Computed values

formula & system & method & remark & core-level O 1s binding-energy shift (relative to O bonded to C and Si in gaseous Si(OEt)4, after adding the adsorbate-free surface's work function) [eV] \\
\hline
Ir(111) with a quarter monolayer of O adsorbed at fcc hollows in a (2×2) pattern & O atom (in C6H15O3Si; bonded to C and Si, and to Ir of the surface) of reacted Si(OEt)4 (split into C6H15O3Si (on Ir and O) and C2H5O (on Ir)), θ = 0.98 nm⁻² & PBEsol ΔSCF on r²SCAN+rVV10 geometries & not checked against measurements; other products may be lower & 0.05 \\